Computed values

SrHg2Ga2 in #139 / DFT-r2SCAN / softest optical mode frequency at q = 0 (negative if unstable) 18.84 cm⁻¹
ScAlSb2S6 in #160 / rVV10 / softest optical mode frequency at q = 0 (negative if unstable) 20.10 cm⁻¹
4H-metallic silver, under biaxial strain of -2% in the (0001) plane / DFT-HSE06 / softest optical mode frequency at q = 0 (negative if unstable) 41.70 cm⁻¹
In2Ga2AlAs5 in #119, under biaxial strain of +1.6% in the (001) plane / DFT-HSE06 / softest optical mode frequency at q = 0 (negative if unstable) 51.48 cm⁻¹
SrCl4 in #2 / r²SCAN+D3(BJ)-ATM / softest optical mode frequency at q = 0 (negative if unstable) 50.37 cm⁻¹ / average high-frequency dielectric constant 3.355 / directionally averaged long-wavelength refractive index 1.832
CaZrSi2O7 in C2 / DFT-PBEsol / softest optical mode frequency at q = 0 (negative if unstable) 82.76 cm⁻¹ / average high-frequency dielectric constant 3.411 / directionally averaged long-wavelength refractive index 1.847 [experiment: refractive index 1.736 (gittinsite, at 589 nm)]
ZrTaAl in Imma / PET-OMAD-S (machine-learned potential) / softest optical mode frequency at q = 0 (negative if unstable) 82.33 cm⁻¹
AgGaS2 (AGS) in #156 / DFT-PBEsol / softest optical mode frequency at q = 0 (negative if unstable) 59.59 cm⁻¹
Zr3AgZn2 in #123, under biaxial strain of +1.6% in the (001) plane / DFT-r2SCAN / softest optical mode frequency at q = 0 (negative if unstable) 82.27 cm⁻¹
ordered In0.5Ga0.5S in #156 / DFT (LDA) / softest optical mode frequency at q = 0 (negative if unstable) 23.50 cm⁻¹
Ba2LaRuO6 in #148, biaxially strained by +1.5% in the (0001) plane, cell otherwise fixed / DFT-HSE06 (remark: not the ground state) / softest optical mode frequency at q = 0 (negative if unstable) 55.38 cm⁻¹
Pd2CuSn4 in #166, at 3 GPa / DFT-r2SCAN / softest optical mode frequency at q = 0 (negative if unstable) 55.08 cm⁻¹
FeCoNi2 in #123, biaxially strained by +2% in the (001) plane, cell otherwise fixed / DFT-HSE06 / softest optical mode frequency at q = 0 (negative if unstable) 186.8 cm⁻¹
GaNbO4 in F-43m / DFT-r2SCAN / softest optical mode frequency at q = 0 (negative if unstable) 11.44 cm⁻¹ / average high-frequency dielectric constant 2.351 / directionally averaged long-wavelength refractive index 1.533 / linear birefringence (e-ray index minus o-ray index) 0.000
GdPd2In in Fm-3m / DFT-HSE06 / softest optical mode frequency at q = 0 (negative if unstable) 62.38 cm⁻¹
Ru5Ni in #187, +3.6% uniaxial deformation along [1-100], cell otherwise fixed / DFT-r2SCAN / softest optical mode frequency at q = 0 (negative if unstable) 77.88 cm⁻¹
TiGeO4 in #119 / DFT-PBEsol / softest optical mode frequency at q = 0 (negative if unstable) 187.9 cm⁻¹
WAl2 in #63, at 1.5 GPa / DFT-r2SCAN / softest optical mode frequency at q = 0 (negative if unstable) 130.7 cm⁻¹
ordered AlP0.5As0.5 in #156, under biaxial strain of -2.4% in the (0001) plane / PET-OMAD-S (machine-learned potential) / softest optical mode frequency at q = 0 (negative if unstable) 74.03 cm⁻¹ / mean κ_lat (T = 300 K) 40.64 W/m·K / κ_lat ⊥ c at 300 K 42.85 W/m·K / c-axis phonon thermal conductivity κph at T = 300 K 36.22 W/m·K / average lattice thermal conductivity of the isotopically pure crystal at 300 K 40.64 W/m·K
Al4NP3 in #38 / DFT-PBEsol / softest optical mode frequency at q = 0 (negative if unstable) 91.64 cm⁻¹
AlVO4 in F-43m / PET-OMAD-S (machine-learned potential) / softest optical mode frequency at q = 0 (negative if unstable) 38.59 cm⁻¹
V2SSe2Te in #156 / rVV10 / softest optical mode frequency at q = 0 (negative if unstable) 27.49 cm⁻¹
paraelectric barium aluminum oxide, applied [1-100]–[0001] shear of +1.8% / DFT-PBEsol / softest optical mode frequency at q = 0 (negative if unstable) 43.91 cm⁻¹ / average high-frequency dielectric constant 3.072 / directionally averaged long-wavelength refractive index 1.753 [experiment: unstrained BaAl2O4 (P63): refractive index 1.683 (at 589 nm)]
Hf5Mg in #123 / MACE-MPA-0 (machine-learned potential) / softest optical mode frequency at q = 0 (negative if unstable) 46.40 cm⁻¹
Ag2AuSn2 in #156, at 3 GPa / DFT-HSE06 (remark: doubtful: the cells may differ in a second way, such as a distortion that only some of them made, so their differences needn't come from the stated change) / softest optical mode frequency at q = 0 (negative if unstable) 41.12 cm⁻¹
IrSF in P3m1 / rVV10 / softest optical mode frequency at q = 0 (negative if unstable) 221.8 cm⁻¹
ordered Si0.5Ge0.5 in #12, at 2 GPa / DFT-PBEsol / softest optical mode frequency at q = 0 (negative if unstable) 69.70 cm⁻¹
MgGe4O9 in #5 / DFT-PBEsol / softest optical mode frequency at q = 0 (negative if unstable) -59.83 cm⁻¹ / average high-frequency dielectric constant 3.635 / directionally averaged long-wavelength refractive index 1.907
Ta3AuZn2 in #123, with the lattice vectors of Ta3CuZn2 / PET-OMat-S (machine-learned potential) / softest optical mode frequency at q = 0 (negative if unstable) 76.09 cm⁻¹
L12 Ni3Sn in #221 / DFT-r2SCAN / softest optical mode frequency at q = 0 (negative if unstable) 147.7 cm⁻¹
TiRhAl in #194 / MACE-MPA-0 (machine-learned potential) / softest optical mode frequency at q = 0 (negative if unstable) -114.6 cm⁻¹
Cs2AgAuTe2 in #187, uniaxially strained by +0.5% along [0001] / DFT-r2SCAN / softest optical mode frequency at q = 0 (negative if unstable) 30.39 cm⁻¹